Computed values

Within PBEsol, ordered W0.5Mo0.5Si2 in P4/mmm is found to have a lattice parameter along the a axis of 3.198 Å, a lattice parameter c of 7.820 Å, a calculated density of 8.140 g/cm^3, a mean NN distance of 2.591 Å and a shortest interatomic distance of 2.573 Å.
Bi substituting for Te in AgAlTe2 in R-3m (1 in 14) was studied in PBEsol, where its lattice parameter along the a axis equals 4.057 Å, its lattice parameter c equals 20.11 Å, its mean dopant-site bond length (CN = 6) equals 2.930 Å and its relative change in volume per atom equals 0.414 %.